r²SCAN gives Nb at the Σ13 (431)[1̄11] symmetric tilt grain boundary in bcc Mo (solute coverage of one atom per 1.01 nm²) (remark: only its sign was checked against measurements) a change in Griffith work of interfacial separation per solute atom (Rice-Wang, negative if embrittling), solute at the energetically preferred site on either fracture surface of 0.12 eV and a Δ(2γ_int), solute at its most stable site on either fracture surface of 0.02 J m⁻².

r²SCAN predicts that N at the Σ11 (332)[1-10] symmetric tilt grain boundary in fcc Cu (one solute atom per 1.20 nm²) (remark: only its sign was checked against measurements) has a change in Griffith work of interfacial separation per solute atom (Rice-Wang, negative if embrittling), solute at the energetically preferred site on either fracture surface of -0.33 eV and a Δ(2γ_int), solute at its most stable site on either fracture surface of -0.04 J m⁻².